Computed values

| compound | symmetry | system | functional | computed energy band gap [eV] |
|---|---|---|---|---|
| triclinic Cd₃Hg₃S₄Se₂ | P1, no. 1 | 1 + 1 superlattice | HSE | 0.90 |
| Sb2S2Te | - | sheet, two layers, parallel, S over Te | HSE12s | 1.37 |